First-principles data

Within PW91, a neutral single vacancy in tellurium-I (27-atom simulation cell, with respect to the elemental phases) (remark: doubtful: it includes the strain energy of another functional's geometry) is found to have a formation enthalpy of 0.3 eV. Measurements on Te (P3121) find a vacancy formation energy of 0.8 eV (single crystal, approximate, from quenched-in acceptor concentration attributed to vacancies, quenching).
Within WC, Al replacing Cd in ZnCdMg2Te4 [#156] (1 out of 4) (remark: doubtful: the moment doesn't fit the electron count, so bands are partly filled on this k-mesh) is found to have a calculated largest gap near EF of 1.405 eV and a calculated ε(lowest unoccupied) − ε(highest occupied) of 0.000 eV.
Within MACE-MPA-0 (machine-learned potential), Sc3P2 [#83] is found to have an arithmetic mean of the Voigt and Reuss shear moduli of 55.96 GPa, a Hill Young's modulus EH of 139.4 GPa, a single-crystal elastic constant C11 of 173.6 GPa, a single-crystal elastic constant C12 of 63.56 GPa, a single-crystal elastic constant C13 of 49.88 GPa and a single-crystal elastic constant C33 of 151.3 GPa.
A neutral missing Zn atom (site 3 of 3) in Zn3Cd2MgO6 [#156] (36-site supercell) was studied in HSEsol, where its calculated largest gap near EF equals 0.659 eV and its calculated ε(lowest unoccupied) − ε(highest occupied) equals 0.000 eV.
the Zn5SSe4(100) surface [#119] (7.9 Å thick) was studied in PET-MAD-S 1.6 (machine-learned potential), where its specific surface energy equals 0.5 J m-2.
Within PBEsol, a 2D sheet of As2S3 (diarsenic trisulfide) [#14] (1 layer thick) is found to have a CBM depth below vacuum of 3.9 eV.
Within PBE, Ta3SiC4 [#215] is found to have a density ρ of 9.644 g/cm³, an average nearest-neighbor distance ⟨dNN⟩ of 1.992 Å, a unit-cell edge length a of 4.741 Å, a mean nearest-neighbour (NN) distance of silicon for a coordination number of 4 of 1.928 Å and a mean nearest-neighbour (NN) distance of tantalum for a coordination number of 4 of 2.098 Å.
Within PBEsol+D3(BJ), a neutral missing Li atom in LiOH (lithium hydroxide) [#129] (48-atom simulation cell, with respect to the elemental phases) (remark: doubtful: it includes the strain energy of another functional's geometry) is found to have a formation enthalpy of 5.2 eV.
A (0001) film of Ge3N4 (about 8 Å thick, with P for the outermost N) was studied in PBE, where its CBM depth below vacuum equals 4.8 eV.
The (001) surface of Ta3N5 [Cmcm] (15.5 Å film) was studied in PBE0@PBE, where its calculated band-gap energy equals 3.0 eV.
AgLiNa3Cl3Br2 [#44] was studied in PET-MAD-S 1.6 (machine-learned potential), where its arithmetic mean of the Voigt and Reuss shear moduli equals 14.48 GPa, its Hill Young's modulus EH equals 37.42 GPa, its largest normal-mode wavenumber at the simulation cell's Brillouin-zone center equals 250.7 cm^-1, its formation energy referenced to the Immm phases of Na4AgCl3Br2 and Li4AgCl3Br2 equals 6.783 meV per atom, its VRH Poisson's ratio equals 0.292 and its isotropic aggregate VP equals 3.853 km s⁻¹.
the Cs3HF2(001) surface [#71] (19.2 Å thick) was studied in PBEsol+D3(BJ), where its calculated lowest direct band-gap energy E_dir equals 2.837 eV.
The (110) surface of thortveitite (Sc2Si2O7) [C2/m] (10.3 Å film) was studied in LDA, where its ionization potential (IP) equals 7.5 eV.
GaAlSc2O6 [#146] was studied in PBEsol, where its density ρ equals 4.600 g/cm³, its average nearest-neighbor distance ⟨dNN⟩ equals 1.938 Å, its unit-cell edge length a equals 5.123 Å, its lattice constant c equals 13.47 Å, its mean nearest-neighbour (NN) distance of aluminum for a coordination number of 6 equals 1.932 Å and its mean nearest-neighbour (NN) distance of gallium for a coordination number of 6 equals 2.014 Å.
The (100) surface of BaAl2Te4 [I422] (4.2 Å film) was studied in PBEsol, where its ionization potential (IP) equals 5.3 eV.
Within PBE, the (100) surface of tetragonal SrTiO3 [I4/mcm] (11.1 Å film) is found to have a specific surface energy of 0.9 J m-2.
TiHf2Se3Te3 [#8] was studied in vdW-DF-C09, where its density of states N(E) averaged over approximately EF ± 0.2 eV equals 0.271 states/eV per atom.
Within HSEsol, the (110) surface of GeSe2 (germanium diselenide) [#122] (12.9 Å thick) is found to have an ionization potential (IP) of 6.9 eV.
Within r2SCAN, Cd11Ba [#141] (remark: doubtful: the average over energy may be far from the value at the Fermi level itself, and can even change the other way) is found to have a density of states N(E) averaged over approximately EF ± 0.4 eV of 0.260 states/eV per atom.
Within PBE, Zn substituting for Ga (site 2 of 2) in defect chalcopyrite CdGa2S4 [I-4] (1 in 10) is found to have a calculated largest gap near EF of 2.010 eV and a calculated ε(lowest unoccupied) − ε(highest occupied) of 0.000 eV. Experimentally, undoped CdGa2S4 (defect chalcopyrite, I-4) has a band gap of 3.44 eV (298 K).
Within LDA, a neutral missing Ti atom in NbTaTiC3 [#107] (30-atom simulation cell, with respect to the elemental phases) is found to have a formation enthalpy of 6.5 eV.
Neutral interstitial As in CuYAs2 [#129] (32-atom simulation cell, with respect to the elemental phases) was studied in LDA (remark: doubtful: it includes the strain energy of another functional's geometry), where its formation enthalpy equals 2.2 eV.
Within revPBE, the Pb2OFCl(110) surface [#67] (10.6 Å thick) (remark: doubtful: it includes the strain energy of another functional's geometry) is found to have a specific surface energy of 0.2 J m-2.
Within PBE, the Bi2Mg2Ca(0001) surface [#164] (22.8 Å thick) is found to have a calculated band-gap energy of 0.5 eV.
Within HSE06, a 2D sheet of Sn3ZrSe8 [#164] (2 layers thick) is found to have a calculated band-gap energy of 0.9 eV.
Within PBE, VTiSi4 [#38] is found to have a volume per atom of 14 A^3/atom.
the GeSi4(001) surface [#12] (8.3 Å layer with hydrogen surface passivation) was studied in rSCAN, where its CBM depth below vacuum equals 3.5 eV.
the IrRu(11-20) surface [#166] (8.0 Å thick) was studied in rev-vdW-DF2 (remark: doubtful: it includes the strain energy of another functional's geometry), where its specific surface energy equals 3.5 J m-2.
Cu6AsPS8 [#6] was studied in PET-OMat-S (machine-learned potential), where its volume per atom equals 18 A^3/atom.
Within MACE-MPA-0 (machine-learned potential), SiGeAs2O [P21] is found to have a transverse sound velocity vt of the polycrystalline aggregate of 2.373 km s⁻¹ and a ΘD (elastic) of 279.1 K.
Ge2BiSbTe5 [#8] was studied in PET-OMAD-S (machine-learned potential) (remark: doubtful: the cell and its end members may not have kept one structure), where its formation energy referenced to the Cm phases of Ge2Sb2Te5 and Ge2Bi2Te5 equals 0.089 meV per atom.
the B2 TiRu(110) surface [#221] (6.5 Å thick) was studied in PBE, where its density of states N(E) averaged over approximately EF ± 0.2 eV equals 0.766 states/eV per atom.